Simulation summary

Formula	Symmetry	Theory	Volume per atom [Å³/atom]
As3Mn3Ni2Pt	I-4m2	r²SCAN	15.7